Simulation summary

1. hexagonal NpCl3 (neptunium trichloride) in P6_3/m, hexagonal: r2SCAN+rVV10 magnitude of the Np spin magnetic moment with spin-orbit coupling 3.63 μ_B
2. rhombohedral InZr3F15 in R-3c, rhombohedral: r2SCAN energy above the convex hull 0.0 meV/atom, atomization energy per atom 5.51 eV/atom, crystal density 4.73 g cm⁻³
3. orthorhombic TiNbB3 in Cmcm, orthorhombic: r2SCAN density of states at the Fermi energy 0.15 per eV per atom
4. La5V2O12 in C2: HSE06 calculated band gap 2.88 eV
5. orthorhombic Sc3IrC4 in Immm, orthorhombic: r2SCAN position of the reflectivity dip 650 nm, reflectance at the dip 37 %
6. Y3ZrZn4 in P4/mmm: r2SCAN number of 4d electrons per yttrium atom in filled states 2.5, occupied Y 4d band center relative to the Fermi level -1.75 eV, number of 4d electrons per zirconium atom in filled states 3.5, occupied Zr 4d band center relative to the Fermi level -1.60 eV, number of 3d electrons per zinc atom in filled states 9.9, occupied Zn 3d band center relative to the Fermi level -7.20 eV
7. Sr2TaN3 in Cmcm: r2SCAN magnitude of the Ta quadrupole coupling constant 1336 MHz, max. NQR freq. (Ta) 283 MHz
8. tetragonal La4Pt in I4/m, tetragonal: r2SCAN real relative permittivity (n² − k²) at 633 nm -9.9, imaginary relative permittivity (2nk) at 633 nm 23
9. tetragonal Hf2NiRuSb2 in I-42d, tetragonal: r2SCAN electron eff. mass (ab plane) 0.63 m0, effective electron mass in the c direction 1.2 m0
10. tetragonal Mn2Ga5 in P4/mbm, tetragonal: r2SCAN maximum ρλ over the transport axes 24.2 ×10⁻¹⁶ Ω m², spin polarisation of the current 40 %
11. monoclinic KMnF4 (potassium tetrafluoromanganate(III)) in P2_1/c, monoclinic: r2SCAN+U density of states effective mass for electrons 12 m0, conduction-band effective DOS at 300 K 1e+21 per cm³, CB1–CB2 separation within the CBM spin channel 0.00 eV, separation between E_c↑ and E_c↓ 1.79 eV, effective mass (holes) 4.0 m0, DOS effective mass m*_DOS (holes) 4.4 m0
12. LiCu2Si in Fm-3m: r2SCAN unscreened Drude plasma energy 7.76 eV, energy of the lowest-lying plasmon 2.10 eV, extent of the optically clear region above the plasmon energy 0.00 eV, LSPR quality factor −ε′/ε″ (λ = 633 nm) 1.7, absorptance averaged over the solar spectrum in the opaque limit 30 %, T_vis of a 10 nm film 71 %